Formula & System & Method & Remark & +2/0 trap level above the valence band edge of 4H-SiC [eV] \\
\hline
interstitial O defect in the near-interface region of a SiO2/4H-SiC(11-20) stack & 0.0 Å from interface 1 in a-SiO2, bonded to 3 Si for q = +2 and to 2 Si for q = -2 & DFT-r2SCAN & one site in one model; includes a wider rearrangement of the stack; the defect moves or rebonds away from this site; its depth differs with its charge; the same calculation in HSE06 missed its lab check & 0.70 \\